Computed values

| Formula | Symmetry | System | Functional | Mean transverse strain [%] |
|---|---|---|---|---|
| Si2GeSn | P-4m2 | -2% uniaxial strain along [001] | DFT (r2SCAN) | 0.590 |
| wurtzite AlN | P6₃mc, #186 | uniaxial [1-100] strain of -0.5% | DFT (PBEsol) | 0.128 |
| Cs4BaBr6 | R-3c | +3.6% uniaxial strain along [11-20] | DFT (PBE) | -1.009 |
| In₂AlN₃ | P-3m1, #164 | uniaxial [11-20] strain of -2.4% | DFT (PBEsol) | 0.688 |
| Al₂Se₃ | P-3m1, #164 | uniaxial [1-100] strain of +1.6% | PBE+D3(BJ) | -0.337 |
| Ba2ZrTiO6 | P4/mmm | -0.5% uniaxial strain along [001] | DFT (PBEsol) | 0.115 |
| Al₂PSb | P3m1, #156 | uniaxial [11-20] strain of -3% | DFT (PBEsol) | 0.717 |
| alpha-MoTe₂ | - | uniaxial [1-100] strain of +3.6% | rVV10 | -0.811 |